Computed values

We ran rigid-ion Morse (force field) on the (100) surface of SnSiO4 in P-421m (6.7 Å film) and found that its surface energy is 1.56 J/m².
When Cl substituting for S (ClS) (site 2 of 4) in BeZn₃S₄ in No. 156 (1 in 16) is calculated with LDA (remark: doubtful: it includes the strain energy of another functional's geometry), the substitution energy is 1.52 eV.